Q: What does DFT (PBEsol) give for CrB-type niobium monoboride (+1% uniaxial deformation along [100])?
A: The average DOS within approximately ±0.2 eV of the Fermi level is 0.240 states/eV per atom, the mean carrier speed at the Fermi energy is 5.884 10⁵ m/s, the strain energy per atom is 1.458 meV/atom and the uniaxial normal stress (compression negative) is 4.165 GPa.

Q: What does DFT-LDA give for stannite Cu₂CdSiTe₄ in I4̄2m, #121 (+1.2% (110) biaxial strain)?
A: The calculated direct band gap is 0.243 eV.